First-principles data

compound	symmetry	method	magnetic moment per atom [μ_B/atom]
Ba₄SrO₄	I4mm, No. 107	DFT (r2SCAN)	0.00
LiCdIn₃As₄	P4̄m2, No. 115	r2SCAN+rVV10	0.00
TlScTe2	R-3m	r2SCAN+rVV10	0.00
Ba₂MgNbO₆	Fm3̄m, No. 225	DFT (r2SCAN)	0.10
BaPtP2O7	C2/c	r2SCAN+rVV10	0.00
Ca3Al2Si3O12	Ia-3d	DFT (r2SCAN)	0.00
NaCaNb₂O₆	Pmn2₁, No. 31	DFT (r2SCAN)	0.00
Sc₄BS₃	I4/mmm, No. 139	DFT (r2SCAN)	0.00